Simulation summary

Task: estimate the HSE result for vanadium at the In position in In₃AlAs₄ (indium aluminum arsenide) [P4̄3m, #215] (atomically ordered alloy).
Answer: shortest V–As bond length, q = 0 2.50 angstrom and V off-site displacement, q = 0 0.01 angstrom

Q: What does HSE give for vanadium at the Al position in Ga₇AlAs₈ (gallium aluminum arsenide) [F4̄3m, #216] (atomically ordered alloy)?
A: The shortest V–As bond length, q = -1 is 2.49 angstrom and the V off-site displacement, q = -1 is 0.12 angstrom.